DFT results

Compound & Space group & Theory & Electron DOS mass m$_{de}$ [mₑ] & Conduction-band effective DOS at room temperature [cm^-3] & Energy offset of the second conduction band from the first [eV] & Hole effective mass [mₑ] & Density of states effective mass of holes [mₑ] & Effective valence band density of states (300 K) [cm^-3] \\
\hline
orthorhombic barium chromate(VI) & No. 63 & r²SCAN & 1.6 & 5.2e+19 & 0.29 & 5.4 & 8.9 & 6.6e+20 \\